Simulation summary

[hybrid DFT (HSE06)] TiPdPtGa (space group F-43m), on the lattice of TiPdNiGa: density of states within about 0.2 eV of the Fermi energy = 0.539 states/eV per atom, mean carrier speed at the Fermi energy = 4.348 10⁵ m/s
[DFT-LDA] ordered Sn₀.₅Ge₀.₂₅Si₀.₂₅ (space group No. 25), +1.5% biaxial strain in the (001) plane: density of states within about 0.2 eV of the Fermi energy = 0.044 states/eV per atom, strain energy per atom = 3.792 meV atom⁻¹, average in-plane stress (tensile positive) = 1.483 GPa
[hybrid DFT (HSE06)] GaAuMn (space group No. 194): density of states within about 0.2 eV of the Fermi energy = 0.236 states/eV per atom, DOS spin polarization near EF = 0.83 %, largest on-site spin moment = 4.498 Bohr magnetons
[DFT (r2SCAN)] Ti (space group P6/mmm), +1.2% uniaxial strain along [1-100] (remark: doubtful: the average over energy may be far from the value at the Fermi level itself, and can even change the other way): density of states within about 0.2 eV of the Fermi energy = 0.839 states/eV per atom
[BLYP] PdLu (space group No. 221), on the lattice of ScPd: density of states within about 0.2 eV of the Fermi energy = 0.529 states/eV per atom, mean carrier speed at the Fermi energy = 7.998 10⁵ m/s
[DFT (PBEsol)] Y2ZrP3 (space group I4/mmm): density of states within about 0.2 eV of the Fermi energy = 0.260 states/eV per atom
[r2SCAN+SOC] IrZr₂ (space group No. 140), +1.5% shear strain between [100] and [001]: density of states within about 0.2 eV of the Fermi energy = 1.017 states/eV per atom, strain energy per atom = 0.610 meV atom⁻¹, shear stress τ = 0.625 GPa
[hybrid DFT (HSE06)] Ta2MoWC2 (space group P3m1): density of states within about 0.2 eV of the Fermi energy = 0.329 states/eV per atom
[HISS] WMoN (space group P2/m): density of states within about 0.2 eV of the Fermi energy = 0.404 states/eV per atom
[DFT (r2SCAN)] Re₂V (space group No. 139): density of states within about 0.2 eV of the Fermi energy = 0.668 states/eV per atom, mean carrier speed at the Fermi energy = 6.161 10⁵ m/s
[DFT (PBEsol)] CuAgCa (space group No. 129): density of states within about 0.2 eV of the Fermi energy = 0.476 states/eV per atom, Drude ħω_p (rms average over x, y and z) = 4.538 eV, free-carrier plasma energy in the ab plane = 5.087 eV, c-axis Drude plasma frequency = 3.167 eV, ρ × λ (directional average) = 16.99 10⁻¹⁶ Ω m², ρ0λ within the basal plane = 13.72 10⁻¹⁶ Ω m²
[vdW-DF-cx] In3BN2P2 (space group P-4m2): density of states within about 0.2 eV of the Fermi energy = 0.110 states/eV per atom
[r2SCAN+D3(BJ)-ATM] Sc₂N (space group No. 186), +3.6% biaxial strain in the (11-20) plane: density of states within about 0.2 eV of the Fermi energy = 0.772 states/eV per atom, strain energy per atom = 28.60 meV atom⁻¹, average in-plane stress (tensile positive) = 7.605 GPa
[AM05] Hf5Cd (space group P4/mmm), -1% uniaxial strain along [100]: density of states within about 0.2 eV of the Fermi energy = 1.127 states/eV per atom, strain energy per atom = 0.765 meV atom⁻¹, uniaxial normal stress (compression negative) = -1.171 GPa
[r2SCAN+D3(BJ)] HfTeSe (space group C2/m), -1.5% biaxial strain in the (100) plane: density of states within about 0.2 eV of the Fermi energy = 0.087 states/eV per atom, strain energy per atom = 4.749 meV atom⁻¹, average in-plane stress (tensile positive) = -1.762 GPa
[DFT-LDA] InNi2Ga (space group P4/mmm): density of states within about 0.2 eV of the Fermi energy = 0.437 states/eV per atom, mean carrier speed at the Fermi energy = 6.453 10⁵ m/s
[DFT (PBEsol)] AlMoTaTi (space group No. 216) (remark: doubtful: the average over energy may be far from the value at the Fermi level itself, and can even change the other way): density of states within about 0.2 eV of the Fermi energy = 0.363 states/eV per atom
[DFT (r2SCAN)] YIr (space group P63/mmc), on the lattice of LaIr (remark: doubtful): density of states within about 0.2 eV of the Fermi energy = 0.869 states/eV per atom
[r2SCAN-L] AlCoIrTi (space group No. 216), on the lattice of HfIrCoAl: density of states within about 0.2 eV of the Fermi energy = 0.329 states/eV per atom, mean carrier speed at the Fermi energy = 3.920 10⁵ m/s, DOS spin polarization near EF = 98.97 %, largest on-site spin moment = 1.234 Bohr magnetons
[PBEsol+SOC] Ag₄NiRh (space group No. 47): density of states within about 0.2 eV of the Fermi energy = 0.822 states/eV per atom, largest on-site spin moment = 0.418 Bohr magnetons, maximum absolute site-resolved orbital moment m_orb = 0.076 Bohr magnetons
[SCAN] Ba2GaAl (space group R3m), +3% biaxial strain in the (0001) plane: density of states within about 0.2 eV of the Fermi energy = 0.534 states/eV per atom
[optB88-vdW] ZnPdRhCd (space group No. 216): density of states within about 0.2 eV of the Fermi energy = 0.231 states/eV per atom, mean carrier speed at the Fermi energy = 7.800 10⁵ m/s
[hybrid DFT (HSE06)] Al₂Rh₆B (space group No. 225): density of states within about 0.2 eV of the Fermi energy = 0.445 states/eV per atom
[rev-vdW-DF2] Sn₂Mg (space group No. 189), on the lattice of MgIn2 (remark: doubtful): density of states within about 0.2 eV of the Fermi energy = 0.435 states/eV per atom